Simulation summary

Within LDA, monoclinic Cu2InGaO4 [P2/m] (uniaxial strain ε = -1% along [100]) is found to have a volume of 11.9 Å³/atom.
Within SevenNet-l3i5 (machine-learned potential), rhombohedral CuNbO3 [R-3c] (uniaxial strain ε = -3% along [11-20]) is found to have a strain-induced change in total energy of 4.185 meV per atom and a stress along the uniaxial loading direction (positive for tension) of -3.854 GPa.